Calculated properties

Compound & Symmetry & System & Method & Ionization energy [eV] \\
\hline
CdHgS₂(112̄0) slab & R3m & 8.3 Å film & DFT-LDA & 6.00 \\
beta-PbO₂(0 0 1) slab & P4₂/mnm & 6.8 Å film & optPBE-vdW & 6.99 \\
Pb5S4Se & I4/m & (100) surface, 9.4 Å film & AM05 & 4.50 \\
Ga₅As₃Sb₂(1 0 0) slab & I4̄m2 & 6.2 Å film & HISS & 5.26 \\
Mg₂SiO₄(0 0 1) slab & Fddd & 8.1 Å film & DFT (PBEsol) & 6.78 \\
MgBe₂Zn₂S₅(112̄0) slab & R3m & 7.3 Å film & N12-SX & 6.79 \\
Li2RaSiS4 & I-42m & (100) surface, 13.2 Å film & hybrid DFT (HSE06) & 6.52 \\
Lu2PbCl2 & R-3m & sheet, 1 layer & r2SCAN+D3(BJ) & 3.37 \\
SrCuBiSe₃(0 1 0) slab & P2₁/m & 8.2 Å film & DFT (PBEsol) & 4.70 \\
MgHg₂SSe₂(0 1 0) slab & Cmc2₁ & 10.9 Å film & DFT (PBEsol) & 5.68 \\
MgCd₃STe₃(112̄0) slab & R3m & 11.2 Å film & hybrid DFT (HSE06) & 5.98 \\
FrPbSb(1 1 0) slab & C2/m & 8.6 Å film & SG4 & 3.35 \\